compound	space group	case	method	remark	result
PbGe₂F₆(010) surface	C2/m	13.9-Å-thick slab	r2SCAN+rVV10	-	electron affinity (EA) 2.2 eV
AuSnSbTe3	P21/m	(010) surface, 4.3 Å film	mTASK	-	electron affinity (EA) 3.4 eV
Pd13Si2	P-1	Bi substituting for Si, 1 in 4	DFT (r2SCAN)	-	density of electronic states g(E) within roughly 0.4 eV on either side of the Fermi level 0.819 states/eV per atom
InAuCu₇	Imm2	-	DFT (PBEsol)	-	formation energy 0.0 eV/atom
MnMo₂V₆(001) surface	C2/m	6.3-Å-thick slab	MS1	doubtful: it includes the strain energy of another functional's geometry	surface energy γ 3.3 J/m^2
Hf4Nb2Al3C3	C2/c	-	hybrid DFT (HSE06)	-	formation energy -0.8 eV/atom
ordered Ba₀.₀₆₂₅Sr₀.₉₃₇₅	P4/mmm	neutral Sr vacancy (site 3 of 7), 32-atom host supercell	DFT (r2SCAN)	-	density of electronic states g(E) within roughly 0.4 eV on either side of the Fermi level 1.293 states/eV per atom
RhZrMg	Pnma	-	DFT (r2SCAN)	-	a-axis lattice constant 5.609 angstrom; lattice constant b 4.732 angstrom; c-axis lattice parameter 8.210 angstrom; density 6.657 g cm⁻³; mean distance to the closest neighbouring atom 2.667 angstrom; minimum interatomic distance 2.666 angstrom